| Formula | Space group | System | Theory | Result |
|---|---|---|---|---|
| Ca1 In2 O4 | Fd-3m | - | HSE06 | highest Γ-point phonon frequency without LO–TO splitting (HSE06) 605 1/cm; IR intensity of the strongest mode (HSE06) 3162 km/mol per formula unit; total IR intensity per unit volume (HSE06) 42.91 km/mol per Å³; HSE06 intensity of the strongest IR band as a share of the total IR intensity 74 %; HSE06 frequency of the most intense IR mode 347 1/cm |
| Ca1 Ga2 Mg4 | P42/mnm | - | isotropic Eliashberg theory in PBEsol | superconducting critical temperature Tc from the isotropic Eliashberg equations 2.6 K |
| CdGaSbTe | R3m | temperature: 300 | HSE06 | c-axis lattice thermal conductivity at room temperature from the Boltzmann transport equation with HSE06 6.92 W m⁻¹ K⁻¹ |
| Ba2 Mg3 Si4 | C2/m | - | r2SCAN | enthalpy of formation -0.4 eV atom⁻¹ |
| TmBi2O4Cl | P4/mmm | - | optB86b-vdW | enthalpy of formation -2.2 eV atom⁻¹ |
| Ir1 K1 Se2 | P-3m1 | - | G0W0@r²SCAN (with r²SCAN's spin-orbit coupling added) | smallest direct bandgap in single-shot GW (G₀W₀) with spin–orbit effects 1.89 eV; calculated difference between the direct and fundamental band gaps (G0W0+SOC) 0.08 eV |
| (20-1)-oriented Ag1 Ca2 Pt1 surface | P21/m | - | r2SCAN | γ_surf 0.7 J m⁻² |
| (11-20)-oriented Ba1 F6 Ni2 surface | P-31m | - | r²SCAN+U | γ_surf 0.7 J m⁻² |